Calculated properties

optB88-vdW//rev-vdW-DF2 predicts that conversion of one Ni(CH$_2$CHCH$_2$)$_2$(g) with 17 O$_3$(g) to Ni(s), releasing 6 CO$_2$(g), 17 O$_2$(g) and 5 H$_2$O(g) (remark: this method missed its lab check, putting depositions too far uphill) has an electronic reaction energy of -59.76 eV, a reaction free energy with each gas at 1 bar (200 °C) of -66.19 eV, a reaction free energy with each gas at 1 bar (300 °C) of -67.61 eV and a reaction free energy with each gas at 1 bar (400 °C) of -68.99 eV.